{"formula": "Al(N(CH3)2)3 adsorbed on Al-terminated θ-CuAl2(001) precovered with 8.2 Cl per nm²", "case": "1.83 nm² cell", "xc": "rev-vdW-DF2", "remark": "a rough estimate, and no saddle; the path's top lies elsewhere", "penetration barrier through the adlayer, relative to the gas-phase molecule [eV]": 1.07}
{"formula": "MoCl4 on Mo3Si(110) with Si termination and an I precoverage of 5.9 per nm²", "case": "1.35 nm² cell", "xc": "RPBE//rev-vdW-DF2", "remark": "a rough estimate, and no saddle", "penetration barrier through the adlayer, relative to the gas-phase molecule [eV]": 1.24}